DFT results

Task: estimate the r²SCAN, with faces that PET-OMat relaxed and DFT didn't result for Ta2N3F (space group C2/m).
Answer: formation energy of a 5 nm nanoparticle (slabs relaxed with an MLIP only) -1.579 eV/atom